At the r²SCAN-D4//PBE0-D3(BJ) level, the gas-phase reaction GeMe3(OMe) → GeMe2(OMe) + Me shows a BDE at 298 K of 306.6 kJ mol⁻¹.
According to ωB97M(2)//PBE0-D3(BJ), the gas-phase reaction SiCl3(iPr-amd) → SiCl3 + iPr-amd (iPr-amd: N,N'-diisopropylacetamidinato) (remark: not checked against measurements) has a BDE at 298 K of 425.8 kJ mol⁻¹.
According to ωB97M(2)//PBE0-D3(BJ), the gas-phase reaction PBr2 → PBr + Br has a BDE at 298 K of 258.5 kJ mol⁻¹.
At the ωB97M(2)//PBE0-D3(BJ) level, the gas-phase reaction AlH2F → AlHF + H (remark: not checked against measurements) shows a BDE at 298 K of 354.5 kJ mol⁻¹.
At the ωB97M-V//PBE0-D3(BJ) level, the gas-phase reaction SeCl(NMe2) → SeCl + NMe2 (remark: not checked against measurements) shows a BDE at 298 K of 225.2 kJ mol⁻¹, a reaction free energy at 298 K and 1 bar of 175 kJ mol⁻¹, a reaction free energy at 500 K and 1 bar of 141 kJ mol⁻¹ and a reaction free energy at 700 K and 1 bar of 107 kJ mol⁻¹.
At the ωB97M-V//PBE0-D3(BJ) level, the gas-phase reaction Zr(NMe2)3(OtBu) → Zr(NMe2)2(OtBu) + NMe2 (remark: not checked against measurements) shows a BDE at 298 K of 366.8 kJ mol⁻¹, a reaction free energy at 298 K and 1 bar of 309 kJ mol⁻¹, a reaction free energy at 500 K and 1 bar of 268 kJ mol⁻¹ and a reaction free energy at 700 K and 1 bar of 228 kJ mol⁻¹.
According to r²SCAN-D4//PBE0-D3(BJ), the gas-phase reaction GaMe3(AsH3) → GaMe3 + AsH3 (remark: this method missed its lab check) has a BDE at 298 K of 22.9 kJ mol⁻¹.
According to PBE0-D3(BJ), the gas-phase reaction WF3Cl3 → WF3Cl2 + Cl has a BDE at 298 K of 261.9 kJ mol⁻¹ and a ΔrS(298 K, 1 bar) of 150 J/(mol K).
According to ωB97M-V//PBE0-D3(BJ), the gas-phase reaction GeMe4 → GeMe3 + Me has a BDE at 298 K of 337.6 kJ mol⁻¹, a reaction free energy at 298 K and 1 bar of 286 kJ mol⁻¹, a reaction free energy at 500 K and 1 bar of 251 kJ mol⁻¹ and a reaction free energy at 700 K and 1 bar of 216 kJ mol⁻¹.
According to r²SCAN-D4//PBE0-D3(BJ), the gas-phase reaction LaCl2(NHtBu) → LaCl2 + NHtBu (remark: not checked against measurements) has a BDE at 298 K of 375.0 kJ mol⁻¹.
According to r²SCAN-D4//PBE0-D3(BJ), the gas-phase reaction Ru(dmbd)(CO)3 → Ru(CO)3 + dmbd (dmbd: 2,3-dimethylbutadiene) (remark: not checked against measurements) has a BDE at 298 K of 276.3 kJ mol⁻¹.
At the CCSD(T)//PBE0-D3(BJ) level, the gas-phase reaction SiF4(NH2Me) → SiF4 + MeNH2 (remark: not checked against measurements) shows a BDE at 298 K of 43.7 kJ mol⁻¹.
At the PBE0-D3(BJ) level, the gas-phase reaction Nb(nPr)F4 → NbF4 + nPr (remark: not checked against measurements) shows a BDE at 298 K of 212.7 kJ mol⁻¹ and a ΔrS(298 K, 1 bar) of 190 J/(mol K).
At the r²SCAN-D4//PBE0-D3(BJ) level, the gas-phase reaction YCp3(SMe2) → YCp3 + Me2S (remark: not checked against measurements) shows a BDE at 298 K of 64.1 kJ mol⁻¹.
According to ωB97M(2)//PBE0-D3(BJ), the gas-phase reaction GaEt3(C2H4) → GaEt3 + C2H4 (remark: this method missed its lab check; a ligand is only loosely held) has a BDE at 298 K of 25.7 kJ mol⁻¹.
At the r²SCAN-D4//PBE0-D3(BJ) level, the gas-phase reaction IrCp(CO)(NH3) → IrCp(NH3) + CO (remark: not checked against measurements) shows a BDE at 298 K of 300.4 kJ mol⁻¹.
According to r²SCAN-D4//PBE0-D3(BJ), the gas-phase reaction Ir(allyl)(C2H4)2 → Ir(C2H4)2 + allyl (remark: not checked against measurements) has a BDE at 298 K of 251.9 kJ mol⁻¹.
At the PBE0-D3(BJ) level, the gas-phase reaction Zr(NCO)4 → Zr(NCO)3 + NCO (remark: not checked against measurements) shows a BDE at 298 K of 494.4 kJ mol⁻¹ and a ΔrS(298 K, 1 bar) of 181 J/(mol K).
At the CCSD(T)//PBE0-D3(BJ) level, the gas-phase reaction Cr(CO)5(PH3) → Cr(CO)4(PH3) + CO (remark: the program warned about an electronic state) shows a BDE at 298 K of 177.9 kJ mol⁻¹.
According to CCSD(T)//PBE0-D3(BJ), the gas-phase reaction GeH3(NEt2) → GeH2(NEt2) + H has a BDE at 298 K of 335.5 kJ mol⁻¹.
At the CCSD(T)//PBE0-D3(BJ) level, the gas-phase reaction W(SiMe3)F5 → WF5 + SiMe3 (remark: not checked against measurements) shows a BDE at 298 K of 192.6 kJ mol⁻¹.
According to r²SCAN-D4//PBE0-D3(BJ), the gas-phase reaction BiPhCl2 → BiCl2 + Ph (remark: not checked against measurements) has a BDE at 298 K of 224.3 kJ mol⁻¹.
According to ωB97M(2)//PBE0-D3(BJ), the gas-phase reaction Co(iPr-amd)2 → Co(iPr-amd) + iPr-amd (iPr-amd: N,N'-diisopropylacetamidinato) (remark: not checked against measurements) has a BDE at 298 K of 404.1 kJ mol⁻¹.
At the PBE0-D3(BJ) level, the gas-phase reaction GeCpMe3 → GeCpMe2 + Me shows a BDE at 298 K of 322.9 kJ mol⁻¹ and a ΔrS(298 K, 1 bar) of 167 J/(mol K).